Computed values

WC gives orthorhombic Hf2ZrIn3 (Cmmm) an average DOS within approximately ±0.2 eV of the Fermi level of 0.669 states/eV per atom.

r2SCAN+rVV10 gives a Pb substitutional on P (site 2 of 2) in monoclinic Nb2AsP (C2) (substitution level 1/9) a calculated highest occupied to lowest unoccupied eigenvalue gap of 0.000 eV.

DFT (r2SCAN) gives a Fe substitutional on Ir in hexagonal Zr3Ti2Ir3 (P6_3/mcm) (Fe doping level: 16.7%) a unit cell dimension a of 7.836 Å, a c-axis length of 5.303 Å, a mean dopant–neighbour distance over the 11 closest atoms of 2.783 Å and a relative variation of the volume per atom of -1.408 %.

DFT-PBEsol gives an Au substitutional on Ir (site 2 of 5) in tetragonal Hf3VIr12 (P4/mmm) (substitution level 1/24) a substitution energy of 1.20 eV.

DFT (r2SCAN) gives Ge substituting for Ga (4-fold site) in Ba2Au4AgGa3 (P-4m2) (1 in 12) an average DOS within approximately ±0.4 eV of the Fermi level of 0.461 states/eV per atom.

DFT (r2SCAN) predicts that a neutral Co vacancy in tetragonal Fe3Co (I4/mmm) (supercell size: 32 atoms) has an average DOS within approximately ±0.4 eV of the Fermi level of 0.536 states/eV per atom, a DOS spin polarization near E_F of -51.71 %, a total spin magnetic moment of the cell of 76.85 μB and a largest atomic spin magnetic moment of 2.940 μB.

DFT (r2SCAN) gives the (010) surface of HgZnS2 (Pmc21) (20.7 Å film) a surface energy σ of 0.26 J/m^2.

hybrid DFT (HSE06) gives the (010) facet of orthorhombic Mn2B (Fddd) (slab thickness = 7.1 Å) (remark: doubtful: it includes the strain energy of another functional's geometry) a surface energy σ of 3.71 J/m^2.

hybrid DFT (HSE06) gives the (001) facet of orthorhombic Au2Cu3 (Immm) (slab thickness = 14.6 Å) an average DOS within approximately ±0.2 eV of the Fermi level of 0.228 states/eV per atom.

hybrid DFT (HSE06) predicts that a (10-11) film of Nb6Ni7 (about 8 Å thick, with Ti for the outermost Nb) has a calculated band-gap energy of 0.00 eV.

hybrid DFT (HSE06) predicts that a N substitutional on O (6-fold site) in A-type Y2O3 (substitution level 1/18) has a calculated largest energy gap near the Fermi level of 2.592 eV, a calculated highest occupied to lowest unoccupied eigenvalue gap of 2.029 eV and a total spin magnetic moment of the cell of 1 μB. Experimentally, undoped Y2O3 (cubic, Ia-3) has a band gap of 5.6 eV.

DFT (r2SCAN) predicts that the (110) facet of tetragonal Fe4Pt5 (I4/mmm) (slab thickness = 11.4 Å) has a calculated band-gap energy of 0.00 eV.

DFT-PBEsol predicts that a Pb substitutional on Cu in orthorhombic CuInSSe (I2_12_12_1) (substitution level 1/8) has a substitution energy of 1.41 eV.

vdW-DF3-opt2 predicts that S substituting for O in Li8TaO6 (R-3) (16.7% S) has an average DOS within approximately ±0.4 eV of the Fermi level of 0.293 states/eV per atom.

DFT (r2SCAN) gives the (110) surface of Sc5Co4Ga (P4/mmm) (8.8 Å film) an average DOS within approximately ±0.2 eV of the Fermi level of 0.569 states/eV per atom and a largest atomic spin magnetic moment of 1.470 μB.

DFT (r2SCAN) gives the neutral Rb self-interstitial in trigonal RbAgSiF6 (P312) (supercell size: 27 atoms) a largest displacement magnitude among host-lattice atoms of 1.161 Å.